the reaction CH3CHCHC(CH3)O* → CH3CCHC(CH3)O* + H* on Mo(110) by harmonic transition-state theory on r2SCAN+rVV10//rev-vdW-DF2 (remark: the same calculation in rev-vdW-DF2 missed its lab check on barriers) -> log10 of the forward rate constant in s⁻¹ at 200 °C 10.5, log10 of the forward rate constant in s⁻¹ at 300 °C 11.0, log10 of the forward rate constant in s⁻¹ at 400 °C 11.4, log10 of the reverse rate coefficient in s⁻¹ per surface site at 300 °C, for unit coverages of the reacting species 2.9, base-10 logarithm of the reactive sticking coefficient at 300 °C 0.0
conversion of the ring species cyclo[C(CCH₃)CHCH(O)CHCH]* to cyclo[C(CCH₂)CHCH(O)CHCH]* with release of H* onto Ru(101̄1) by harmonic transition-state theory on RPBE//rev-vdW-DF2 -> log10 of the forward rate constant in s⁻¹ at 200 °C 8.2, log10 of the forward rate constant in s⁻¹ at 300 °C 9.0, log10 of the forward rate constant in s⁻¹ at 400 °C 9.5, log10 of the reverse rate coefficient in s⁻¹ per surface site at 300 °C, for unit coverages of the reacting species 7.3
the reaction CH2NCH* → CHNCH* + H* on Si-terminated tetragonal MoSi2(112) by harmonic transition-state theory on rev-vdW-DF2 (remark: this method missed its lab check on barriers; the surface itself rearranges; the barrier may be too low, as DFT didn't follow the whole path) -> log10 of the forward rate constant in s⁻¹ at 200 °C 0.8, log10 of the forward rate constant in s⁻¹ at 300 °C 2.9, log10 of the forward rate constant in s⁻¹ at 400 °C 4.4, log10 of the reverse rate coefficient in s⁻¹ per surface site at 300 °C, for unit coverages of the reacting species 5.1
reaction Cu(dmap)2* → Cu(CH3N(CH3)CH2C(CH3)O)(dmap)* + H* on Al-terminated θ-CuAl2(001), dmap: 1-dimethylamino-2-propoxide by harmonic transition-state theory on optB88-vdW//rev-vdW-DF2 (remark: the same calculation in rev-vdW-DF2 missed its lab check on barriers; the barrier may be too low, as DFT didn't follow the whole path) -> log10 of the forward rate constant in s⁻¹ at 200 °C 2.2, log10 of the forward rate constant in s⁻¹ at 300 °C 4.2, log10 of the forward rate constant in s⁻¹ at 400 °C 5.6, base-10 logarithm of the reactive sticking coefficient at 300 °C 0.0
COOH(ads) → CO(ads) + OH(ads) on Si-terminated t-WSi₂(112) by harmonic transition-state theory on r2SCAN+rVV10//rev-vdW-DF2 (remark: the same calculation in rev-vdW-DF2 missed its lab check on barriers) -> log10 of the forward rate constant in s⁻¹ at 200 °C 4.5, log10 of the forward rate constant in s⁻¹ at 300 °C 6.2, log10 of the forward rate constant in s⁻¹ at 400 °C 7.4, log10 of the reverse rate coefficient in s⁻¹ per surface site at 300 °C, for unit coverages of the reacting species -1.6
the reaction CH2NH2* → CH2NH* + H* on Si-terminated TaSi2(10-12) by harmonic transition-state theory on optB88-vdW//rev-vdW-DF2 (remark: the same calculation in rev-vdW-DF2 missed its lab check on barriers) -> log10 of the forward rate constant in s⁻¹ at 200 °C 1.8, log10 of the forward rate constant in s⁻¹ at 300 °C 3.8, log10 of the forward rate constant in s⁻¹ at 400 °C 5.2
CH₃NCH₂(a) → CH₂NCH₂(a) + H(a) on CoAl(110)-Al/Co by harmonic transition-state theory on r2SCAN+rVV10//rev-vdW-DF2 (remark: the same calculation in rev-vdW-DF2 missed its lab check on barriers; the slab's lower magnetic state isn't used) -> log10 of the forward rate constant in s⁻¹ at 200 °C 5.2, log10 of the forward rate constant in s⁻¹ at 300 °C 6.6, log10 of the forward rate constant in s⁻¹ at 400 °C 7.6, log10 of the reverse rate coefficient in s⁻¹ per surface site at 300 °C, for unit coverages of the reacting species 5.6, base-10 logarithm of the reactive sticking coefficient at 300 °C 0.0
the reaction Al(CH3CH(CH2)CH3)2Cl* → Al(CH3CH(CH2)CH3)Cl* + CH3CH(CH2)CH3* on Al-terminated Al3Ta(110) by harmonic transition-state theory on optB88-vdW//rev-vdW-DF2 (remark: the same calculation in rev-vdW-DF2 missed its lab check on barriers; a pose with a barely broken bond is lower) -> log10 of the forward rate constant in s⁻¹ at 200 °C 10.9, log10 of the forward rate constant in s⁻¹ at 300 °C 11.2, log10 of the forward rate constant in s⁻¹ at 400 °C 11.4
reaction Rh(C2H4)2(acac)* + H* → Rh(C2H4)2* + Hacac* on Rh(111), Hacac: acetylacetone (enol), acac: acetylacetonate by harmonic transition-state theory on optB88-vdW//rev-vdW-DF2 (remark: the same calculation in rev-vdW-DF2 missed its lab check on barriers; only an estimate, as no saddle converged) -> log₁₀(k1/s⁻¹), forward step, per site with θ = 1 for each adsorbed reactant, T = 200 °C 5.4, log₁₀(k1/s⁻¹), forward step, per site with θ = 1 for each adsorbed reactant, T = 300 °C 7.1, log₁₀(k1/s⁻¹), forward step, per site with θ = 1 for each adsorbed reactant, T = 400 °C 8.3, log10 of the reverse rate coefficient in s⁻¹ per surface site at 300 °C, for unit coverages of the reacting species 8.0
the reaction CoCl* + H* → Co* + HCl* on Co(0001) by harmonic transition-state theory on rev-vdW-DF2 (remark: this method missed its lab check on barriers; probably too high; no saddle, and the path may rise further) -> log₁₀(k1/s⁻¹), forward step, per site with θ = 1 for each adsorbed reactant, T = 200 °C -5.7, log₁₀(k1/s⁻¹), forward step, per site with θ = 1 for each adsorbed reactant, T = 300 °C -2.0, log₁₀(k1/s⁻¹), forward step, per site with θ = 1 for each adsorbed reactant, T = 400 °C 0.5, log10 of the reverse rate coefficient in s⁻¹ per surface site at 300 °C, for unit coverages of the reacting species 11.4
CH₃O(ads) → CH₃(ads) + O(ads) on ε-TaN(101̄1) (N termination) by harmonic transition-state theory on r2SCAN+rVV10//rev-vdW-DF2 (remark: the same calculation in rev-vdW-DF2 missed its lab check on barriers) -> log10 of the forward rate constant in s⁻¹ at 200 °C -0.7, log10 of the forward rate constant in s⁻¹ at 300 °C 1.7, log10 of the forward rate constant in s⁻¹ at 400 °C 3.4, log10 of the reverse rate coefficient in s⁻¹ per surface site at 300 °C, for unit coverages of the reacting species -13.5
CCCC* → 2 C2* on Ir(211) by harmonic transition-state theory on rev-vdW-DF2 (remark: this method missed its lab check on barriers) -> log10 of the forward rate constant in s⁻¹ at 200 °C 5.8, log10 of the forward rate constant in s⁻¹ at 300 °C 7.1, log10 of the forward rate constant in s⁻¹ at 400 °C 8.1, log10 of the reverse rate coefficient in s⁻¹ per surface site at 300 °C, for unit coverages of the reacting species -1.5
dissociation of adsorbed Mo(NH₂)Cl into adsorbed Mo(NH)Cl and H on Mo/N-terminated β-Mo₂N(001) by harmonic transition-state theory on RPBE//rev-vdW-DF2 (remark: the program warned about an electronic state) -> log10 of the forward rate constant in s⁻¹ at 200 °C 1.8, log10 of the forward rate constant in s⁻¹ at 300 °C 3.8, log10 of the forward rate constant in s⁻¹ at 400 °C 5.3
reaction Al(N(CH3)2)2(EtCp)* → Al(N(CH3)2)2* + (EtCp)* on Al/Ir-terminated IrAl(110) by harmonic transition-state theory on rev-vdW-DF2 (remark: this method missed its lab check on barriers) -> log10 of the forward rate constant in s⁻¹ at 200 °C 6.7, log10 of the forward rate constant in s⁻¹ at 300 °C 8.0, log10 of the forward rate constant in s⁻¹ at 400 °C 8.9, log10 of the reverse rate coefficient in s⁻¹ per surface site at 300 °C, for unit coverages of the reacting species 2.2, base-10 logarithm of the reactive sticking coefficient at 300 °C 0.0
splitting of surface-bound HI into adsorbed hydrogen and iodine atoms on Ni/Si-terminated NiSi(111) by harmonic transition-state theory on r2SCAN+rVV10//rev-vdW-DF2 (remark: the same calculation in rev-vdW-DF2 missed its lab check on barriers; the saddle is mainly another motion than the bond's breaking) -> log10 of the forward rate constant in s⁻¹ at 200 °C 12.5, log10 of the forward rate constant in s⁻¹ at 300 °C 12.5, log10 of the forward rate constant in s⁻¹ at 400 °C 12.6, log10 of the reverse rate coefficient in s⁻¹ per surface site at 300 °C, for unit coverages of the reacting species -5.2, base-10 logarithm of the reactive sticking coefficient at 300 °C 0.0
CH₂CH(a) → C₂H₂(a) + H(a) on TiN(100)-N/Ti by harmonic transition-state theory on r2SCAN+rVV10//rev-vdW-DF2 (remark: the same calculation in rev-vdW-DF2 missed its lab check on barriers) -> log10 of the forward rate constant in s⁻¹ at 200 °C -4.3, log10 of the forward rate constant in s⁻¹ at 300 °C -1.6, log10 of the forward rate constant in s⁻¹ at 400 °C 0.4, log10 of the reverse rate coefficient in s⁻¹ per surface site at 300 °C, for unit coverages of the reacting species 10.5
Rh(C₂H₄)* → Rh* + C₂H₄* on the Al/Rh-terminated (110) surface of RhAl by harmonic transition-state theory on optB88-vdW//rev-vdW-DF2 (remark: the same calculation in rev-vdW-DF2 missed its lab check on barriers) -> log10 of the forward rate constant in s⁻¹ at 200 °C 5.1, log10 of the forward rate constant in s⁻¹ at 300 °C 6.3, log10 of the forward rate constant in s⁻¹ at 400 °C 7.1, log10 of the reverse rate coefficient in s⁻¹ per surface site at 300 °C, for unit coverages of the reacting species 9.5
the reaction SiClN(CH3)2* → N(CH3)2* + SiCl* on Si-terminated C49-TiSi2(021) (axes a < c < b) by harmonic transition-state theory on RPBE//rev-vdW-DF2 -> log10 of the forward rate constant in s⁻¹ at 200 °C 11.3, log10 of the forward rate constant in s⁻¹ at 300 °C 11.6, log10 of the forward rate constant in s⁻¹ at 400 °C 11.9, log10 of the reverse rate coefficient in s⁻¹ per surface site at 300 °C, for unit coverages of the reacting species 8.7